Calculated properties

hafnium(III) nitride (space group Fm3̄m, cubic), V_Hf–O complex, O adjacent to 3 Hf and 4 N / r2SCAN (remark: not checked against measurements; a site further from the vacancy may bind it more) / binding energy of interstitial oxygen to the vacancy excluding ZPE (positive for attraction) 0.06 eV / vacancy trapping energy of interstitial oxygen with zero-point correction (positive when trapping is favorable) 0.08 eV
ScAl (space group Pm-3m), O trapped at a vacancy of Sc, O next to 2 Al and 3 Sc / r2SCAN (remark: not checked against measurements; a site further from the vacancy may bind it more) / binding energy of interstitial oxygen to the vacancy excluding ZPE (positive for attraction) -0.02 eV / vacancy trapping energy of interstitial oxygen with zero-point correction (positive when trapping is favorable) -0.02 eV
tungsten monocarbide (space group P6̄m2, hexagonal), V_C–O complex, O adjacent to 6 W and 8 C / RPBE on rescaled r2SCAN geometries (remark: not checked against measurements) / binding energy of interstitial oxygen to the vacancy excluding ZPE (positive for attraction) 6.20 eV / trapping energy of interstitial oxygen at the vacancy (positive if trapping is favourable, including r2SCAN zero-point energy) 6.25 eV
vanadium metal (space group Im3̄m, cubic), vacancy-trapped oxygen, oxygen with 5 V in its first coordination shell / PBEsol on rescaled r2SCAN geometries (remark: not checked against measurements; run without spin, though r2SCAN would give the crystal moments) / binding energy of interstitial oxygen to the vacancy excluding ZPE (positive for attraction) 0.47 eV / trapping energy of interstitial oxygen at the vacancy (positive if trapping is favourable, including r2SCAN zero-point energy) 0.47 eV